Simulation summary

Crystal  Space group  Case  Theory  Remark  Result
ScPtGa  Pnma, no. 62  (010) face, 6.5 Å thin film  r2SCAN  -  density of states within about 0.2 eV of the Fermi level 0.585 states/eV per atom
AgCuNiSn  Ama2, no. 40  palladium dopant on a copper site, site fraction 1/8  HSE06  -  density of states within about 0.4 eV of the Fermi level 0.311 states/eV per atom
CuF3  -  O substituting for F in a sheet, 1 in 24  HSE06  doubtful  electron affinity 7.95 eV
CdI2-type SiS2  P-3m1  Nb substituting for Si, 4.17% Nb  PBEsol+DMFT  -  largest lasting moment of a d shell in the paramagnet 0.654 μB; largest instantaneous moment of a d shell 1.683 μB